Computed values

r2SCAN+D3(BJ) predicts that HfS4Se2Sn2 in No. 8 has a V/N of 24.1 Å³/atom. r2SCAN gives AlNbW6 in No. 123 (+2.4% biaxial strain in the (001) plane) a V/N of 16.4 Å³/atom. PET-MAD-S 1.6 (machine-learned potential) gives CaF6LuRb in No. 174 a V/N of 13.5 Å³/atom. revM06 gives ThRhP in F-43m a V/N of 21.8 Å³/atom. PBEsol predicts that SrLaPt2P2 in P-3m1 has a V/N of 21.1 Å³/atom. MACE-MPA-0 (machine-learned potential) predicts that AlB2-type BaGa2 has a V/N of 29.2 Å³/atom. MACE-MPA-0 (machine-learned potential) predicts that Ge2NiPt2V in No. 115 has a V/N of 14.6 Å³/atom. BEEF-vdW gives Cu2GaO4V in No. 187 a V/N of 11.5 Å³/atom. r2SCAN+D3(BJ)-ATM predicts that Hf2N4Sc3 in No. 166 (+1% uniaxial strain along [0001]) has a V/N of 12.9 Å³/atom. PBEsol predicts that AgAs2Na5S8 in No. 6 (+0.75% uniaxial strain along [010]) has a V/N of 25.4 Å³/atom. HSE12s predicts that BNi6Sc2 in No. 225 (+2.4% uniaxial strain along [110]) has a V/N of 11.7 Å³/atom. r2SCAN predicts that BeCd3SeTe3 in No. 8 has a V/N of 30.2 Å³/atom.